hydroxylated monoclinic HfO2(-111) (2.3 terminal and 2.3 bridging OH per nm²) with OH replaced by F at 4.6 per nm², recoil ejection of Hf from the surface, kick along the outward normal to the Hf atom, which has 5 Hf-O and 2 Hf-F bonds to the surface and lies 1.19 Å below the highest atom, 1.31 nm² cell at 0 K, one trajectory after a recoil of 22.85 eV, the departing fragment being the kicked atoms with any ligands that hung on them, less any that have broken away by r²SCAN molecular dynamics -> maximum restoring force on the departing fragment 8.53 eV/Å, vertical rise of the escaping fragment at the force maximum 2.02 Å